Calculated properties

crystal, space group, method, result
C28H24N6NiO4S4, P-1, r2SCAN+rVV10, average Bader volume of N 19.2 Å3; average Bader volume of H 5.1 Å3; average Bader volume of Ni 13.9 Å3; average Bader volume of C 10.0 Å3; average Bader volume of O 17.4 Å3; average Bader volume of S 26.6 Å3
Ag5Br7, P-1, r2SCAN+rVV10, average Bader volume of Ag 19.0 Å3; average Bader volume of Br 29.5 Å3
ZnGa3Al12, P4/mmm, DFT (r2SCAN), average Bader volume of Zn 17.3 Å3; average Bader volume of Ga 20.0 Å3; average Bader volume of Al 14.9 Å3
Ra2InO3Cl, P4/nmm, DFT (r2SCAN), average Bader volume of Ra 27.4 Å3; average Bader volume of In 12.6 Å3; average Bader volume of O 15.3 Å3; average Bader volume of Cl 30.4 Å3
Ti2Ru3As2, R3m, DFT (r2SCAN), average Bader volume of Ti 9.7 Å3; average Bader volume of Ru 16.8 Å3; average Bader volume of As 17.7 Å3
Sr4Pd3In, Pmm2, DFT (r2SCAN), average Bader volume of Sr 22.1 Å3; average Bader volume of Pd 36.5 Å3; average Bader volume of In 39.1 Å3
ScPtIn, Pnma, DFT (r2SCAN), average Bader volume of Sc 11.6 Å3; average Bader volume of Pt 27.9 Å3; average Bader volume of In 19.7 Å3
Ta6MnRu5, Immm, DFT (r2SCAN), average Bader volume of Ta 13.8 Å3; average Bader volume of Mn 13.1 Å3; average Bader volume of Ru 18.1 Å3